Relaxed structures from a DFT study of interstitial H near the interface of pseudomorphic Al0.5Ga0.5N on GaN(0001)

They can include metastable forms and reference structures, such as a clean host or a free molecule. Learned potentials proposed many of the starting structures, and made any amorphous part.

A periodic cell (Al40Ga120HN160, net moment 1 μB), relaxed in r2SCAN:
321
Lattice="12.7344 0 0 0 11.0283 0 0 0 25.6158" pbc="T T T"
N 3.176 1.835 0.663
N 6.365 1.844 0.721
N 9.547 1.842 0.671
N 12.731 1.84 0.714
N 1.585 4.597 0.664
N 4.798 4.614 0.718
N 7.961 4.6 0.668
N 11.143 4.6 0.719
N 3.184 7.355 0.721
N 6.369 7.362 0.667
N 9.554 7.358 0.718
N 12.732 7.351 0.67
N 1.589 10.108 0.718
N 4.771 10.112 0.67
N 7.962 10.118 0.718
N 11.139 10.109 0.671
Ga 4.767 0.917 1.341
Ga 11.133 0.915 1.338
Ga 3.166 3.669 1.329
Ga 9.553 3.673 1.345
Ga 1.581 6.434 1.341
Ga 7.959 6.439 1.342
Ga 6.364 9.203 1.343
Ga 12.723 9.187 1.34
Ga 1.584 0.918 1.354
Ga 7.968 0.925 1.353
Ga 6.4 3.665 1.38
Ga 12.732 3.675 1.355
Ga 11.147 6.439 1.353
Ga 4.779 6.477 1.381
Ga 3.185 9.202 1.352
Ga 9.557 9.198 1.352
N 1.592 0.924 3.298
N 4.773 0.922 3.291
N 7.96 0.925 3.3
N 11.139 0.921 3.291
N 0.003 3.68 3.299
N 3.187 3.681 3.275
N 6.372 3.681 3.31
N 9.549 3.679 3.295
N 1.59 6.435 3.291
N 4.779 6.442 3.31
N 7.957 6.436 3.293
N 11.144 6.437 3.3
N 3.185 9.195 3.299
N 6.365 9.195 3.293
N 9.552 9.195 3.3
N 12.731 9.191 3.292
Ga 3.184 1.842 3.937
Ga 6.366 1.836 3.943
Ga 9.552 1.841 3.942
Ga 12.731 1.84 3.937
Ga 1.593 4.599 3.937
Ga 4.775 4.599 3.94
Ga 7.965 4.603 3.948
Ga 11.143 4.599 3.938
Ga -0.001 7.356 3.941
Ga 3.178 7.359 3.943
Ga 6.373 7.361 3.947
Ga 9.551 7.357 3.937
Ga 1.589 10.112 3.937
Ga 4.774 10.113 3.942
Ga 7.959 10.113 3.938
Ga 11.143 10.113 3.94
N 3.182 1.843 5.888
N 6.365 1.841 5.893
N 9.55 1.841 5.893
N 12.732 1.841 5.889
N 1.592 4.598 5.888
N 4.773 4.598 5.889
N 7.959 4.6 5.896
N 11.142 4.598 5.89
N -0.001 7.355 5.892
N 3.181 7.356 5.892
N 6.367 7.357 5.895
N 9.549 7.355 5.89
N 1.59 10.113 5.889
N 4.774 10.113 5.892
N 7.957 10.113 5.89
N 11.141 10.113 5.892
Ga 1.59 0.922 6.528
Ga 4.773 0.923 6.53
Ga 7.958 0.922 6.531
Ga 11.141 0.922 6.53
Ga -0.001 3.679 6.528
Ga 3.182 3.679 6.53
Ga 6.366 3.679 6.531
Ga 9.551 3.679 6.531
Ga 1.59 6.436 6.53
Ga 4.774 6.437 6.531
Ga 7.959 6.438 6.533
Ga 11.141 6.436 6.53
Ga -0.001 9.194 6.529
Ga 3.181 9.194 6.531
Ga 6.366 9.196 6.532
Ga 9.549 9.193 6.53
N 1.59 0.922 8.485
N 4.773 0.922 8.484
N 7.957 0.922 8.487
N 11.141 0.922 8.484
N 3.182 3.679 8.483
N 6.365 3.679 8.486
N 9.55 3.679 8.485
N 12.733 3.679 8.485
N 1.59 6.435 8.483
N 4.773 6.436 8.486
N 7.957 6.436 8.486
N 11.141 6.436 8.486
N 3.182 9.193 8.487
N 6.365 9.194 8.485
N 9.549 9.193 8.486
N 12.733 9.193 8.483
Ga 3.182 1.841 9.118
Ga 6.364 1.84 9.12
Ga 9.55 1.841 9.118
Ga 12.732 1.84 9.119
Ga 1.591 4.598 9.118
Ga 4.772 4.597 9.121
Ga 7.958 4.598 9.118
Ga 11.14 4.597 9.12
Ga -0.001 7.355 9.117
Ga 3.18 7.354 9.12
Ga 6.366 7.356 9.118
Ga 9.548 7.354 9.121
Ga 1.589 10.112 9.12
Ga 4.774 10.113 9.118
Ga 7.956 10.111 9.121
Ga 11.142 10.113 9.117
N 3.183 1.842 11.075
N 6.361 1.839 11.08
N 9.55 1.842 11.074
N 12.729 1.839 11.079
N 1.591 4.598 11.074
N 4.769 4.596 11.08
N 7.958 4.599 11.075
N 11.137 4.596 11.079
N -0.001 7.356 11.074
N 3.178 7.353 11.08
N 6.366 7.356 11.075
N 9.545 7.353 11.08
N 1.586 10.11 11.079
N 4.774 10.113 11.075
N 7.953 10.11 11.08
N 11.142 10.113 11.073
Ga 1.59 0.922 11.703
Ga 4.77 0.92 11.714
Ga 7.957 0.922 11.703
Ga 11.137 0.92 11.713
Ga 3.179 3.677 11.715
Ga 6.365 3.679 11.704
Ga 9.546 3.677 11.713
Ga 12.733 3.679 11.703
Ga 1.587 6.434 11.714
Ga 4.774 6.436 11.704
Ga 7.954 6.434 11.714
Ga 11.141 6.436 11.703
Ga 3.182 9.193 11.703
Ga 6.362 9.191 11.714
Ga 9.549 9.194 11.703
Ga 12.729 9.191 11.713
N 1.621 0.939 13.66
N 4.741 0.903 13.685
N 7.987 0.94 13.659
N 11.108 0.903 13.683
N 0.029 3.696 13.66
N 3.15 3.66 13.685
N 6.395 3.697 13.661
N 9.516 3.66 13.684
N 1.558 6.417 13.684
N 7.924 6.417 13.684
N 4.804 6.453 13.661
N 11.171 6.454 13.659
N 3.212 9.21 13.66
N 6.332 9.174 13.684
N 9.579 9.211 13.659
N 12.7 9.174 13.683
Al 3.18 1.84 14.26
Ga 6.365 1.841 14.271
Al 9.548 1.84 14.258
Ga 12.732 1.841 14.269
Al 1.589 4.597 14.26
Ga 4.773 4.598 14.272
Al 7.955 4.597 14.259
Ga 11.141 4.598 14.268
Ga 3.182 7.355 14.271
Al 6.364 7.354 14.26
Ga 9.549 7.355 14.268
Al 12.732 7.354 14.258
Ga 1.59 10.112 14.269
Al 4.772 10.111 14.259
Ga 7.957 10.112 14.269
Al 11.14 10.111 14.257
N 3.147 1.821 16.16
N 9.514 1.82 16.155
N 0.026 1.856 16.232
N 6.392 1.858 16.235
N 1.556 4.577 16.159
N 4.801 4.614 16.237
N 7.921 4.578 16.158
N 11.169 4.614 16.231
N 6.33 7.335 16.159
N 12.698 7.334 16.155
N 3.21 7.37 16.235
N 9.577 7.372 16.23
N 1.618 10.127 16.232
N 4.738 10.092 16.158
N 7.985 10.129 16.232
N 11.106 10.092 16.155
Al 1.591 0.922 16.789
Ga 4.764 0.916 16.794
Al 7.959 0.924 16.789
Ga 11.13 0.915 16.792
Al 0 3.679 16.788
Ga 3.172 3.673 16.797
Al 6.367 3.681 16.793
Ga 9.54 3.673 16.791
Ga 1.58 6.431 16.794
Al 4.776 6.438 16.793
Ga 7.949 6.431 16.792
Al 11.143 6.438 16.788
Al 3.184 9.194 16.79
Ga 6.356 9.189 16.794
Al 9.551 9.195 16.788
Ga 12.722 9.187 16.792
N 1.621 0.938 18.686
N 7.988 0.943 18.686
N 0.03 3.696 18.685
N 6.397 3.7 18.694
N 4.808 6.454 18.694
N 11.174 6.456 18.684
N 3.216 9.21 18.687
N 9.582 9.213 18.685
N 4.739 0.902 18.76
N 11.105 0.901 18.755
N 3.148 3.658 18.766
N 9.514 3.659 18.754
N 1.556 6.416 18.759
N 7.925 6.418 18.755
N 6.332 9.176 18.758
N 12.697 9.171 18.755
Ga 0 1.841 19.316
Al 3.172 1.831 19.318
Ga 6.37 1.843 19.32
Al 9.542 1.837 19.317
Al 1.578 4.594 19.317
Ga 4.779 4.602 19.321
Al 7.955 4.598 19.316
Ga 11.145 4.603 19.313
Ga 3.186 7.358 19.32
Al 6.364 7.355 19.317
Ga 9.556 7.36 19.318
Al 12.725 7.351 19.318
Ga 1.593 10.11 19.317
Al 4.766 10.107 19.32
Ga 7.965 10.118 19.318
Al 11.134 10.108 19.318
N 3.136 1.813 21.216
N 9.51 1.82 21.212
N 1.547 4.572 21.215
N 7.925 4.582 21.211
N 6.336 7.34 21.212
N 12.696 7.329 21.213
N 4.734 10.091 21.216
N 11.103 10.088 21.212
N 0.022 1.853 21.281
N 6.391 1.862 21.291
N 4.801 4.615 21.31
N 11.168 4.618 21.275
N 3.213 7.368 21.291
N 9.581 7.375 21.284
N 1.618 10.118 21.28
N 7.99 10.136 21.283
Al 1.577 0.907 21.843
Ga 4.759 0.915 21.848
Ga 11.125 0.911 21.85
Ga 3.165 3.668 21.808
Al 6.381 3.683 21.836
Ga 9.545 3.671 21.839
Al 12.72 3.673 21.842
Ga 1.577 6.428 21.848
Ga 7.954 6.435 21.846
Al 11.143 6.437 21.85
Al 4.785 6.451 21.836
Ga 6.36 9.199 21.841
Ga 12.718 9.181 21.848
Al 7.96 0.928 21.852
Al 3.182 9.193 21.853
Al 9.552 9.197 21.851
N 1.581 0.889 23.738
N 7.988 0.957 23.748
N 6.473 3.7 23.74
N 12.718 3.683 23.737
N 4.848 6.531 23.739
N 11.174 6.452 23.747
N 9.582 9.217 23.747
N 4.727 0.905 23.811
N 11.094 0.891 23.809
N 2.92 3.523 23.771
N 9.536 3.649 23.8
N 1.553 6.407 23.812
N 7.928 6.421 23.816
N 3.216 9.206 23.751
N 6.344 9.214 23.803
N 12.684 9.156 23.808
Al 3.119 1.721 24.396
Ga 6.365 1.833 24.396
Al 9.547 1.835 24.392
Ga 12.715 1.828 24.382
H 3.627 3.903 24.398
Al 1.468 4.604 24.398
Al 8.04 4.601 24.392
Ga 11.134 4.601 24.387
Ga 3.175 7.361 24.396
Al 6.414 7.437 24.391
Ga 9.567 7.369 24.387
Al 12.72 7.351 24.392
Ga 1.573 10.079 24.386
Al 4.769 10.109 24.391
Ga 7.976 10.137 24.386
Al 11.134 10.105 24.391
Ga 5.221 4.864 24.505

A periodic cell (Al40Ga120HN160, charge -1), relaxed in r2SCAN:
321
Lattice="12.7344 0 0 0 11.0283 0 0 0 25.6158" pbc="T T T"
N 3.181 1.838 0.68
N 6.375 1.835 0.732
N 9.548 1.839 0.687
N 12.729 1.836 0.733
N 1.552 4.573 0.743
N 7.962 4.596 0.687
N 11.138 4.598 0.733
N 6.363 7.351 0.681
N 9.551 7.355 0.732
N 12.731 7.353 0.68
N 1.588 10.117 0.734
N 4.777 10.115 0.689
N 7.961 10.109 0.731
N 11.137 10.109 0.685
N 4.812 4.575 0.78
N 3.183 7.396 0.781
Ga 1.595 0.929 1.345
Ga 4.771 0.922 1.333
Ga 7.964 0.92 1.347
Ga 11.136 0.915 1.335
Ga 3.178 3.682 1.34
Ga 9.545 3.678 1.334
Ga 1.593 6.427 1.341
Ga 4.769 6.431 1.349
Ga 7.949 6.43 1.334
Ga 11.15 6.437 1.346
Ga 6.358 9.185 1.334
Ga 9.555 9.193 1.347
Ga 12.73 9.187 1.333
Ga 6.388 3.671 1.36
Ga 12.722 3.672 1.363
Ga 3.187 9.213 1.361
N 1.591 0.924 3.309
N 4.774 0.921 3.301
N 7.961 0.919 3.308
N 11.138 0.917 3.301
N 3.181 3.673 3.311
N 6.378 3.673 3.324
N 9.548 3.676 3.301
N 12.724 3.673 3.326
N 1.586 6.435 3.311
N 4.777 6.436 3.316
N 7.956 6.433 3.301
N 11.143 6.435 3.308
N 3.184 9.204 3.324
N 6.364 9.19 3.301
N 9.551 9.191 3.307
N 12.73 9.191 3.3
Ga 3.183 1.839 3.935
Ga 6.367 1.836 3.934
Ga 9.551 1.84 3.933
Ga 12.73 1.836 3.935
Ga 1.588 4.595 3.93
Ga 4.777 4.594 3.927
Ga 7.962 4.597 3.938
Ga 11.138 4.596 3.935
Ga -0.001 7.354 3.935
Ga 3.181 7.357 3.927
Ga 6.366 7.353 3.934
Ga 9.549 7.352 3.928
Ga 1.588 10.114 3.933
Ga 4.777 10.115 3.937
Ga 7.957 10.108 3.929
Ga 11.142 10.11 3.933
N 3.183 1.837 5.897
N 6.367 1.837 5.897
N 9.55 1.839 5.895
N 12.732 1.837 5.898
N 1.59 4.596 5.896
N 4.775 4.595 5.894
N 7.96 4.598 5.899
N 11.139 4.597 5.898
N 3.182 7.354 5.894
N 6.368 7.354 5.896
N 9.549 7.353 5.892
N 12.732 7.354 5.897
N 1.588 10.111 5.896
N 4.777 10.112 5.899
N 7.958 10.11 5.892
N 11.141 10.11 5.894
Ga 1.59 0.92 6.525
Ga 4.774 0.92 6.525
Ga 7.958 0.919 6.523
Ga 11.141 0.919 6.524
Ga 3.183 3.678 6.52
Ga 6.366 3.677 6.521
Ga 9.55 3.677 6.525
Ga 12.732 3.677 6.521
Ga 1.591 6.434 6.52
Ga 4.773 6.434 6.52
Ga 7.958 6.435 6.524
Ga 11.14 6.435 6.524
Ga 3.182 9.191 6.521
Ga 6.367 9.191 6.523
Ga 9.549 9.191 6.522
Ga 12.732 9.192 6.524
N 1.59 0.92 8.486
N 4.774 0.92 8.484
N 7.958 0.919 8.484
N 11.141 0.92 8.482
N 3.182 3.677 8.481
N 6.366 3.677 8.484
N 9.549 3.676 8.484
N 12.732 3.677 8.484
N 1.59 6.435 8.481
N 4.774 6.434 8.483
N 7.958 6.435 8.482
N 11.14 6.434 8.485
N 3.182 9.192 8.483
N 6.366 9.191 8.482
N 9.549 9.191 8.483
N 12.732 9.192 8.482
Ga 3.183 1.84 9.112
Ga 6.365 1.839 9.114
Ga 9.55 1.839 9.113
Ga 12.731 1.839 9.114
Ga 1.591 4.597 9.11
Ga 4.773 4.596 9.113
Ga 7.959 4.597 9.112
Ga 11.14 4.595 9.114
Ga 0 7.354 9.111
Ga 3.181 7.352 9.112
Ga 6.367 7.354 9.111
Ga 9.548 7.353 9.115
Ga 1.589 10.11 9.114
Ga 4.775 10.111 9.111
Ga 7.957 10.109 9.115
Ga 11.142 10.111 9.113
N 3.184 1.84 11.068
N 6.364 1.838 11.074
N 9.552 1.84 11.069
N 12.73 1.838 11.074
N 1.593 4.597 11.067
N 4.772 4.595 11.073
N 7.96 4.597 11.068
N 11.139 4.595 11.074
N 0.001 7.354 11.068
N 3.18 7.352 11.072
N 6.368 7.354 11.068
N 9.547 7.352 11.074
N 1.588 10.109 11.073
N 4.777 10.111 11.068
N 7.955 10.109 11.074
N 11.143 10.112 11.069
Ga 1.592 0.921 11.7
Ga 4.772 0.919 11.71
Ga 7.959 0.921 11.701
Ga 11.139 0.919 11.712
Ga 0 3.678 11.7
Ga 3.18 3.676 11.71
Ga 6.367 3.678 11.7
Ga 9.547 3.676 11.711
Ga 1.588 6.433 11.71
Ga 4.775 6.435 11.699
Ga 7.956 6.433 11.711
Ga 11.142 6.435 11.7
Ga 3.184 9.192 11.699
Ga 6.364 9.19 11.711
Ga 9.551 9.192 11.701
Ga 12.731 9.19 11.711
N 3.214 9.21 13.65
N 1.622 0.939 13.651
N 4.744 0.902 13.675
N 7.99 0.939 13.653
N 11.11 0.903 13.676
N 0.03 3.696 13.651
N 3.151 3.659 13.675
N 6.399 3.696 13.651
N 9.519 3.659 13.676
N 1.559 6.416 13.675
N 7.927 6.416 13.676
N 4.807 6.453 13.651
N 11.173 6.453 13.652
N 6.336 9.174 13.675
N 9.581 9.211 13.653
N 12.701 9.174 13.675
Ga 0 1.84 14.272
Al 3.183 1.839 14.259
Ga 6.368 1.84 14.272
Al 9.55 1.84 14.262
Al 1.591 4.596 14.258
Ga 4.776 4.597 14.271
Al 7.959 4.596 14.259
Ga 11.143 4.597 14.272
Ga 3.184 7.354 14.27
Al 6.367 7.354 14.259
Ga 9.551 7.355 14.272
Al 12.733 7.354 14.259
Ga 1.592 10.111 14.27
Al 4.775 10.111 14.257
Ga 7.96 10.112 14.273
Al 11.141 10.112 14.261
N 1.557 4.576 16.149
N 4.742 10.091 16.148
N 3.15 1.818 16.151
N 9.517 1.821 16.155
N 0.028 1.856 16.226
N 6.397 1.856 16.226
N 4.806 4.613 16.224
N 7.927 4.577 16.151
N 11.171 4.613 16.226
N 6.335 7.335 16.15
N 12.699 7.335 16.15
N 3.213 7.371 16.223
N 9.58 7.372 16.226
N 1.621 10.127 16.223
N 7.989 10.13 16.228
N 11.108 10.094 16.152
Al 1.594 0.922 16.796
Ga 4.769 0.914 16.801
Al 7.963 0.925 16.801
Ga 11.134 0.918 16.806
Al 0.003 3.68 16.796
Ga 3.175 3.671 16.799
Al 6.373 3.68 16.796
Ga 9.542 3.674 16.807
Ga 1.582 6.43 16.798
Al 4.78 6.437 16.793
Ga 7.952 6.429 16.801
Al 11.145 6.436 16.795
Al 3.188 9.195 16.794
Ga 6.358 9.189 16.8
Al 9.555 9.196 16.799
Ga 12.725 9.189 16.8
N 1.622 0.937 18.683
N 7.994 0.944 18.691
N 0.033 3.697 18.683
N 3.151 3.654 18.749
N 6.405 3.696 18.684
N 1.556 6.417 18.748
N 4.812 6.456 18.678
N 11.172 6.452 18.682
N 3.218 9.214 18.681
N 9.585 9.214 18.689
N 4.747 0.898 18.753
N 11.11 0.906 18.761
N 9.519 3.661 18.762
N 7.93 6.414 18.753
N 6.336 9.177 18.752
N 12.7 9.178 18.752
Ga 0.01 1.848 19.343
Al 3.178 1.828 19.322
Ga 6.373 1.847 19.341
Al 9.546 1.84 19.339
Al 1.587 4.593 19.325
Ga 4.784 4.6 19.328
Al 7.952 4.593 19.338
Ga 11.154 4.601 19.342
Ga 3.191 7.359 19.327
Al 6.367 7.353 19.32
Ga 9.558 7.359 19.335
Al 12.723 7.354 19.32
Ga 1.601 10.112 19.338
Al 4.769 10.104 19.335
Ga 7.966 10.118 19.337
Al 11.137 10.112 19.335
N 3.148 1.793 21.198
N 9.515 1.824 21.226
N 1.56 4.577 21.203
N 7.92 4.576 21.227
N 6.346 7.341 21.198
N 12.679 7.343 21.196
N 4.738 10.08 21.223
N 11.105 10.099 21.223
N 0.037 1.863 21.3
N 6.394 1.861 21.297
N 4.806 4.614 21.273
N 11.181 4.615 21.299
N 3.215 7.368 21.272
N 9.58 7.377 21.291
N 1.623 10.118 21.293
N 7.99 10.136 21.294
Ga 3.176 3.651 21.841
Ga 1.567 6.438 21.84
Al 4.792 6.443 21.845
Al 1.599 0.913 21.87
Ga 4.763 0.906 21.869
Al 7.961 0.931 21.873
Ga 11.137 0.924 21.873
Al 0.026 3.692 21.893
Al 6.359 3.688 21.888
Ga 9.543 3.679 21.876
Ga 7.947 6.432 21.867
Al 11.145 6.442 21.867
Al 3.188 9.175 21.887
Ga 6.359 9.184 21.867
Al 9.555 9.2 21.869
Ga 12.721 9.185 21.867
N 4.878 6.492 23.7
N 1.622 0.913 23.762
N 4.749 0.873 23.825
N 11.112 0.917 23.829
N 7.995 0.953 23.765
N 3.155 3.555 23.752
N 0.083 3.725 23.783
N 6.38 3.713 23.776
N 9.521 3.667 23.83
N 7.936 6.418 23.824
N 1.474 6.466 23.751
N 11.16 6.461 23.759
N 3.22 9.175 23.775
N 6.347 9.178 23.824
N 9.586 9.222 23.762
N 12.682 9.185 23.822
Al 3.182 1.804 24.386
Al 9.549 1.849 24.401
Ga 0.026 1.867 24.391
Ga 6.359 1.86 24.39
Al 7.941 4.596 24.4
Ga 11.177 4.602 24.391
Al 1.727 4.673 24.441
Ga 4.673 4.651 24.421
Ga 3.181 7.233 24.422
Al 6.376 7.356 24.389
Ga 9.553 7.36 24.392
Al 12.708 7.365 24.386
Ga 1.605 10.086 24.391
Al 4.766 10.082 24.401
Ga 7.963 10.126 24.391
Al 11.138 10.124 24.4
H 3.165 5.503 25.024

A periodic cell (Al40Ga120HN160, charge -1), relaxed in r2SCAN:
321
Lattice="12.7344 0 0 0 11.0283 0 0 0 25.6158" pbc="T T T"
N 3.185 1.839 0.699
N 6.369 1.843 0.732
N 9.548 1.84 0.685
N 12.732 1.84 0.744
N 1.59 4.6 0.699
N 4.787 4.605 0.745
N 7.957 4.597 0.686
N 11.133 4.604 0.748
N 3.187 7.354 0.732
N 6.367 7.356 0.686
N 9.551 7.358 0.732
N 12.73 7.352 0.687
N 1.593 10.101 0.749
N 4.774 10.111 0.687
N 7.96 10.114 0.73
N 11.139 10.111 0.686
Ga 1.596 0.92 1.346
Ga 4.771 0.919 1.338
Ga 7.964 0.926 1.346
Ga 11.136 0.918 1.337
Ga 0.001 3.684 1.346
Ga 3.183 3.679 1.333
Ga 9.542 3.676 1.34
Ga 1.587 6.435 1.337
Ga 7.954 6.433 1.335
Ga 6.362 9.191 1.335
Ga 9.555 9.197 1.347
Ga 12.726 9.186 1.339
Ga 6.375 3.682 1.352
Ga 4.782 6.441 1.352
Ga 11.145 6.441 1.352
Ga 3.19 9.192 1.352
N 1.593 0.922 3.309
N 4.775 0.92 3.302
N 7.96 0.922 3.306
N 11.138 0.919 3.302
N 0 3.681 3.309
N 3.183 3.679 3.301
N 6.37 3.679 3.311
N 9.546 3.676 3.304
N 1.589 6.437 3.303
N 4.778 6.439 3.311
N 7.957 6.434 3.3
N 11.143 6.439 3.311
N 3.187 9.193 3.311
N 6.365 9.192 3.299
N 9.551 9.194 3.307
N 12.729 9.191 3.304
Ga 3.184 1.841 3.931
Ga 6.367 1.84 3.931
Ga 9.55 1.84 3.935
Ga 12.733 1.84 3.928
Ga 1.592 4.598 3.931
Ga 4.775 4.597 3.929
Ga 7.959 4.598 3.936
Ga 11.141 4.597 3.929
Ga 0 7.355 3.937
Ga 3.183 7.354 3.933
Ga 6.368 7.356 3.934
Ga 9.549 7.355 3.931
Ga 1.59 10.111 3.928
Ga 4.777 10.112 3.935
Ga 7.958 10.112 3.929
Ga 11.142 10.112 3.935
N 3.184 1.84 5.892
N 6.367 1.84 5.892
N 9.55 1.84 5.894
N 12.733 1.84 5.89
N 1.591 4.598 5.892
N 4.775 4.598 5.891
N 7.959 4.598 5.895
N 11.141 4.597 5.891
N 0 7.354 5.895
N 3.183 7.354 5.893
N 6.367 7.355 5.894
N 9.549 7.355 5.892
N 1.591 10.111 5.891
N 4.776 10.112 5.894
N 7.958 10.112 5.891
N 11.142 10.112 5.894
Ga 1.591 0.921 6.521
Ga 4.775 0.922 6.523
Ga 7.958 0.921 6.524
Ga 11.142 0.922 6.523
Ga -0.001 3.678 6.521
Ga 3.183 3.679 6.521
Ga 6.366 3.678 6.523
Ga 9.55 3.679 6.523
Ga 1.591 6.435 6.523
Ga 4.775 6.435 6.523
Ga 7.959 6.436 6.524
Ga 11.141 6.435 6.523
Ga 0 9.193 6.523
Ga 3.182 9.192 6.523
Ga 6.367 9.193 6.524
Ga 9.549 9.192 6.523
N 1.591 0.921 8.48
N 4.775 0.921 8.479
N 7.958 0.92 8.482
N 11.142 0.921 8.479
N 3.183 3.679 8.479
N 6.366 3.678 8.482
N 9.55 3.678 8.48
N 12.733 3.678 8.481
N 1.591 6.435 8.48
N 4.775 6.435 8.482
N 7.958 6.436 8.48
N 11.141 6.435 8.482
N -0.001 9.193 8.479
N 3.183 9.192 8.482
N 6.367 9.192 8.48
N 9.549 9.192 8.482
Ga 3.184 1.841 9.111
Ga 6.365 1.84 9.115
Ga 9.551 1.841 9.113
Ga 12.732 1.84 9.114
Ga 1.592 4.598 9.112
Ga 4.774 4.597 9.115
Ga 7.959 4.598 9.113
Ga 11.141 4.596 9.114
Ga 0 7.355 9.112
Ga 3.182 7.354 9.114
Ga 6.368 7.355 9.113
Ga 9.549 7.354 9.116
Ga 1.59 10.111 9.114
Ga 4.776 10.112 9.112
Ga 7.957 10.11 9.116
Ga 11.143 10.112 9.112
N 3.185 1.841 11.065
N 6.364 1.839 11.072
N 9.552 1.841 11.066
N 12.731 1.839 11.071
N 1.593 4.599 11.066
N 4.773 4.596 11.072
N 7.96 4.599 11.066
N 11.139 4.596 11.071
N 0.001 7.355 11.066
N 3.181 7.353 11.071
N 6.369 7.355 11.067
N 9.547 7.352 11.073
N 1.589 10.11 11.07
N 4.777 10.112 11.066
N 7.956 10.109 11.072
N 11.143 10.112 11.066
Ga 1.592 0.922 11.7
Ga 4.773 0.92 11.711
Ga 7.959 0.921 11.701
Ga 11.139 0.92 11.712
Ga 0 3.679 11.7
Ga 3.181 3.678 11.711
Ga 6.368 3.68 11.702
Ga 9.548 3.678 11.712
Ga 1.589 6.435 11.712
Ga 4.776 6.436 11.702
Ga 7.956 6.434 11.715
Ga 11.143 6.436 11.702
Ga 3.184 9.193 11.7
Ga 6.365 9.19 11.713
Ga 9.551 9.192 11.703
Ga 12.732 9.191 11.71
N 1.623 0.94 13.648
N 0.031 3.698 13.649
N 3.215 9.212 13.648
N 4.745 0.903 13.674
N 7.99 0.939 13.65
N 11.109 0.902 13.674
N 3.153 3.662 13.673
N 6.4 3.698 13.651
N 9.518 3.661 13.674
N 1.56 6.42 13.675
N 7.927 6.417 13.678
N 4.808 6.455 13.651
N 11.173 6.454 13.651
N 6.336 9.173 13.676
N 9.581 9.209 13.652
N 12.702 9.175 13.672
Ga 0 1.841 14.27
Al 3.184 1.841 14.257
Ga 6.369 1.843 14.273
Al 9.549 1.842 14.26
Al 1.592 4.599 14.258
Ga 4.778 4.599 14.274
Al 7.959 4.597 14.266
Ga 11.143 4.599 14.274
Ga 3.187 7.358 14.274
Al 6.367 7.353 14.265
Ga 9.552 7.354 14.278
Al 12.732 7.356 14.261
Ga 1.593 10.112 14.272
Al 4.775 10.11 14.26
Ga 7.96 10.112 14.276
Al 11.142 10.109 14.26
N 3.152 1.821 16.145
N 9.512 1.825 16.148
N 1.559 4.583 16.146
N 4.743 10.088 16.149
N 11.108 10.086 16.148
N 0.026 1.857 16.22
N 6.399 1.861 16.224
N 4.808 4.617 16.226
N 7.927 4.577 16.157
N 11.171 4.616 16.225
N 6.335 7.333 16.157
N 12.697 7.34 16.151
N 3.217 7.376 16.226
N 9.58 7.368 16.232
N 1.621 10.129 16.222
N 7.988 10.128 16.229
Al 1.596 0.924 16.791
Ga 4.772 0.914 16.794
Al 7.963 0.924 16.799
Ga 11.126 0.912 16.792
Al 0.004 3.683 16.793
Ga 3.176 3.676 16.799
Al 6.37 3.683 16.806
Ga 9.546 3.675 16.813
Ga 1.583 6.44 16.796
Al 4.778 6.438 16.806
Ga 7.951 6.428 16.811
Al 11.149 6.436 16.808
Al 3.186 9.2 16.805
Ga 6.358 9.186 16.808
Al 9.555 9.192 16.802
Ga 12.728 9.192 16.811
N 1.627 0.948 18.671
N 4.757 0.895 18.736
N 7.991 0.938 18.688
N 11.088 0.891 18.733
N 0.039 3.699 18.673
N 3.151 3.662 18.743
N 6.4 3.7 18.696
N 1.559 6.439 18.738
N 4.807 6.455 18.696
N 11.183 6.452 18.698
N 3.215 9.224 18.694
N 9.582 9.204 18.691
N 9.525 3.66 18.767
N 7.927 6.412 18.765
N 6.335 9.168 18.762
N 12.704 9.185 18.763
Al 3.192 1.833 19.309
Ga 6.373 1.844 19.337
Al 9.543 1.835 19.333
Ga 12.723 1.836 19.306
Al 1.589 4.615 19.311
Al 7.956 4.589 19.343
Al 6.36 7.345 19.34
Ga 3.189 7.37 19.34
Ga 9.562 7.35 19.343
Al 12.732 7.362 19.339
Al 4.772 10.11 19.335
Ga 7.966 10.113 19.338
Al 11.133 10.107 19.333
Ga 4.771 4.597 19.361
Ga 11.173 4.592 19.367
Ga 1.599 10.144 19.366
N 3.223 1.786 21.164
N 9.495 1.818 21.222
N 12.669 1.806 21.219
N 7.929 4.569 21.232
N 1.564 4.667 21.166
N 6.333 7.325 21.23
N 12.696 7.361 21.229
N 4.753 10.085 21.225
N 11.09 10.075 21.222
N 6.409 1.858 21.295
N 4.79 4.608 21.311
N 11.219 4.593 21.319
N 3.22 7.401 21.298
N 9.585 7.357 21.301
N 7.99 10.123 21.298
N 1.623 10.186 21.319
Ga 11.106 0.901 21.85
Ga 4.78 0.912 21.855
Al 7.961 0.923 21.867
Al 1.588 1.084 21.909
Al 0.137 3.599 21.909
Ga 3.079 3.622 21.893
Al 6.36 3.682 21.867
Ga 9.57 3.672 21.865
Al 4.769 6.429 21.867
Ga 7.951 6.419 21.867
Al 11.166 6.421 21.869
Ga 1.584 6.457 21.855
Ga 0.002 9.219 21.866
Al 3.179 9.226 21.87
Ga 6.357 9.178 21.866
Al 9.555 9.181 21.867
H 1.564 2.747 22.487
N 1.628 0.901 23.824
N 4.74 0.903 23.826
N 7.994 0.942 23.765
N 11.106 0.901 23.823
N 0 3.722 23.824
N 6.409 3.7 23.766
N 9.51 3.658 23.83
N 1.558 6.416 23.826
N 7.924 6.416 23.83
N 4.817 6.463 23.766
N 11.173 6.461 23.768
N 3.223 9.21 23.769
N 6.334 9.175 23.829
N 9.584 9.214 23.765
N 12.695 9.168 23.831
N 3.184 3.68 23.877
Ga 0.011 1.848 24.399
Al 3.176 1.844 24.409
Ga 6.368 1.845 24.388
Al 9.55 1.84 24.396
Al 1.59 4.592 24.409
Ga 4.792 4.608 24.398
Al 7.957 4.593 24.397
Ga 11.133 4.607 24.402
Ga 3.189 7.355 24.387
Al 6.365 7.356 24.398
Ga 9.556 7.359 24.389
Al 12.73 7.35 24.396
Ga 1.595 10.099 24.402
Al 4.77 10.113 24.398
Ga 7.963 10.116 24.388
Al 11.141 10.112 24.396
